lithium fluoroborate in I-4, wavelength: 532 by at 532 nm, r²SCAN carried to HSE06's gap by Miller's rule => maximum phase-matched d_eff at 532 nm 0.00 pm/V, NLO FOM d²/n³ (phase-matched, 532 nm) 0.00 pm²/V², powder SHG coefficient at 532 nm 0.08 pm/V, largest nonlinear optical coefficient d at 532 nm with all waves polarised in the same direction 0.11 pm/V